DFT results

Task: estimate the r2SCAN result for a (10-10)-oriented Au4Ga3Sb3 surface (P3m1).
Answer: surface energy 0.53 J/m²

Task: estimate the r2SCAN+U result for the (101) surface of Ni2FeO2(BO3) (Pbam).
Answer: surface energy 1.32 J/m²